First-principles data

Crystal	Symmetry	Case	Method	Remark	Result
decomposition of surface-bound CO$_{2}$ to surface-bound CO and O on Ir(111) already carrying 5.8 O adatoms per nm²	-	lateral cell area: 1.03 nm²	harmonic transition-state theory on rev-vdW-DF2	this method missed its lab check on clean surfaces' barriers; the barrier may be too high, as the path starts above the reactants' lowest state	log10 of the forward rate constant in s⁻¹ (200 °C) 1.9; log10 of the forward rate constant in s⁻¹ (300 °C) 3.4; log10 of the forward rate constant in s⁻¹ (400 °C) 4.5; log10 of the backward rate constant in s⁻¹ (300 °C, per site at unit coverages) 3.0; log10 of the reaction probability per collision from the gas (300 °C, if the layer doesn't block it) -8.8
amorphous SiO2 with 4.1 OH per nm²	-	band of the O-H stretch of hydrogen-bonded OH bonded to Si (the higher in wavenumber of 2 such; one mode per cell) at the reacting site after the step O-H* + O-Hf(C5H5)(NMe2)2* → (O)2Hf(C5H5)(NMe2)* + HNMe2 (earlier: HfCp(NMe2)3 binds at O-H and loses NMe2 as HNMe2), 1.5 nm² cell	r2SCAN+rVV10	such values missed their lab check in r2SCAN+rVV10; one small patch, and a learned potential made the glass; the product may have lower forms	harmonic wavenumber 3347 cm-1; harmonic wavenumber with D in place of H 2440 cm-1
Al	Fm-3m	Li on Al's site	DFT-PBEsol	this method missed its lab check	relaxation volume -0.9 Å³; slope of the formation energy with tensile biaxial strain in the (111) plane 5 meV/%; slope of the formation energy with tensile strain under uniaxial stress along [100] 1 meV/%
N in place of one Ti atom 0.2 Å below the TiN(100) surface	-	relaxed N position: off-site	r2SCAN+rVV10 on rescaled rev-vdW-DF2 geometries	the same calculation in rev-vdW-DF2 missed its lab check on pure metals; metastable, as the impurity lies over 1 eV lower away from the site; reference state: run without spin, though it may be magnetic	segregation energy (from the like site 4.2 Å deep, negative if this site is favored) -0.79 eV